compound & space group & case & theory & remark & maximum zone-center phonon frequency (no LO-TO splitting) [cm⁻¹] \\
\hline
scandium titanium zinc nitride Sc2TiZnN & P4/mmm, no. 123 & - & PET-OMat-S (machine-learned potential) & without LO-TO splitting & 556 \\
silver sodium hydride Ag2Na3H5 & C2/m, no. 12 & - & DFT-PBEsol & without LO-TO splitting & 1389 \\
Bi2OS2 & P4/nmm & +3% biaxial strain in the (110) plane & DFT (LDA) & without LO-TO splitting & 463 \\
TiPt2S3Se3 & P3m1 & -1.5% biaxial strain in the (0001) plane & rVV10 & without LO-TO splitting & 316 \\
cesium lead antimonide CsPbSb & P63mc, no. 186 & - & DFT-PBEsol & without LO-TO splitting & 140 \\
B4P3Sb & P3m1, no. 156 & +1% axial strain in the [1-100] direction & DFT (LDA) & without LO-TO splitting & 795 \\
ordered Al1.5Ga0.5SbBi & Fmm2, no. 42 & -3% axial strain in the [010] direction & hybrid DFT (HSE06) & without LO-TO splitting & 331 \\
indium gallium phosphide InGa5P6 & P3m1, no. 156 & - & GFN1-xTB (tight binding) & without LO-TO splitting & 368 \\
Ti3In & I4/mmm & - & MACE-MPA-0 (machine-learned potential) & without LO-TO splitting & 193 \\
CuGa3P2Te2 & P-4m2, no. 115 & cell parameters taken from CuGa3P2Se2 & DFT-PBEsol & without LO-TO splitting & 388 \\
HfSi3C4 & Amm2 & on the lattice of TiSi3C4 & DFT (r2SCAN) & without LO-TO splitting & 918 \\
intermetallic Mg2Y2HgAu3 & I4mm, no. 107 & - & DFT (r2SCAN) & without LO-TO splitting & 221 \\
Sc3InN4 & Pm-3m & at 6 GPa & DFT (r2SCAN) & without LO-TO splitting & 565 \\
Ta6Cd3Ag & Amm2 & - & PET-OMAD-S (machine-learned potential) & without LO-TO splitting & 195 \\
PbCdS2 & P3m1 & - & r2SCAN+rVV10 & without LO-TO splitting & 338 \\
TiIrCu2 & P4/mmm & - & DFT-PBEsol & without LO-TO splitting & 269 \\
ordered Sn0.5Si0.5O2 & P2221, no. 17 & - & DFT-PBEsol & without LO-TO splitting & 1039 \\
rhombohedral Ni3C & - & ε_biax = +2% in the (10-10) plane, all other strains zero & PET-OMAD-S (machine-learned potential) & without LO-TO splitting & 686 \\
ordered ZnS0.75Se0.25 & P-4m2, no. 115 & at p = 16 GPa & Stillinger-Weber (force field) & without LO-TO splitting & 579 \\
VFeIrPt & Pmmm & - & MACE-MPA-0 (machine-learned potential) & without LO-TO splitting & 219 \\
intermetallic YZnSn2 & P4/nmm, no. 129 & -0.5% (001) biaxial strain & DFT (r2SCAN) & without LO-TO splitting & 184 \\
mercury scandium gold silicide HgScAu2Si2 & P-6m2, no. 187 & - & DFT (r2SCAN) & without LO-TO splitting & 330 \\
scandium telluride Sc2Te & I4/mmm, no. 139 & -1.5% (001) biaxial strain & PET-OMat-S (machine-learned potential) & without LO-TO splitting & 288 \\
SrHOBr & P63mc, no. 186 & - & SevenNet-0 (machine-learned potential) & without LO-TO splitting & 3642 \\